Simulation summary

3C-SiC (F-43m) containing 1.8×10²¹ cm⁻³ of substitutional In_Si (3.7% of the Si sublattice) (periodic array of neutral dopants, at the undoped r2SCAN lattice, no spin-orbit coupling) was studied in HSE06 on r2SCAN geometries (remark: not checked against measurements; unreliable, as the coarse k-mesh may polarize the carriers falsely; its carriers are neither clearly free nor bound), where its conduction band edge spin splitting (minority minus majority) equals 0.005 eV.